Q: What does HSE06 ΔSCF on r2SCAN+rVV10 geometries give for a C atom (bonded to 2 H and 2 C) of intact adsorbed Si(nPr)(OMe)3 on hydroxylated monoclinic ZrO₂(1̄11) surface (4.5 bridging OH/nm²) (adsorbed at an areal density of 0.75/nm²) (remark: not checked against measurements; a bond of the surface opens)?
A: The core-level C 1s binding-energy shift (relative to C bonded to 2 H and 2 C in gaseous Si(nPr)(OMe)3) is -0.36 eV.

Q: What does RPBE ΔSCF on r2SCAN+rVV10 geometries give for a C atom (bonded to H and 2 C; one of 5 alike) of intact adsorbed aniline on adsorbate-free Cu(111) (adsorbed at an areal density of 1.14/nm²) (remark: not checked against measurements)?
A: The core-level C 1s binding-energy shift (relative to C bonded to H and 2 C in gaseous aniline, a mean over 5 such atoms, after adding the adsorbate-free surface's work function) is -0.66 eV.